| crystal | space group | functional | result |
|---|---|---|---|
| cubic CsTlBr₃ | Fm-3m, No. 225 | r²SCAN+rVV10 | net spin moment 0.00 μB/atom |
| rhombohedral CaCdO₂ | R-3m, No. 166 | r²SCANh | net spin moment 0.00 μB/atom |
| rhombohedral GdTi₃Te₆ | R-3, No. 148 | r²SCAN+rVV10 | net spin moment 1.00 μB/atom |
| orthorhombic Hf₂Ni₂Hg | Cmmm, No. 65 | r²SCAN | mass density 13.23 g/cm³; E_hull (compound itself excluded from the hull) -4 meV per atom; cohesive energy (E_coh) 4.90 eV atom⁻¹; DOS at the Fermi level 0.59 per eV per atom |